Calculated properties

With HSE06+D3, we obtain for TmOBr in P4/nmm (remark: 4f levels left out) a computed minimum direct band gap of 5.50 eV and a computed SOC-corrected band gap of 5.36 eV. With HSE06 hybrid DFT, we obtain for SrZn₂O₃ in Pmn2₁ a computed minimum direct band gap of 3.24 eV. With HSE06 hybrid DFT, we obtain for kesterite Ag₂ZnGeS₄ a computed minimum direct band gap of 2.16 eV. In the lab, Ag2ZnGeS4 (tetragonal, I-42m) shows a band gap of 2.5 eV. Calculations on K₂NaBP₂ in C2/m with HSE06+D3 yield a computed minimum direct band gap of 2.78 eV, a crystal density of 1.91 g/cm^3 and an energy relative to the most stable decomposition products of 22 meV/atom. Calculations on HgP₂ in P6₃/mmc with HSE06 hybrid DFT yield a computed minimum direct band gap of 0.58 eV. Calculations on Mg₂CdZnS₄ in I4̄2m with HSE06 hybrid DFT yield a computed minimum direct band gap of 3.50 eV. Calculations on LaBiO₃ in R3c with B3LYP yield a computed minimum direct band gap of 5.03 eV, a computed SOC-corrected band gap of 4.70 eV, a crystal density of 6.55 g/cm^3 and an energy relative to the most stable decomposition products of 87 meV/atom. Calculations on perovskite BiInO₃ in Pna2₁ with HSE06 hybrid DFT yield a computed minimum direct band gap of 4.29 eV and a computed SOC-corrected band gap of 3.74 eV.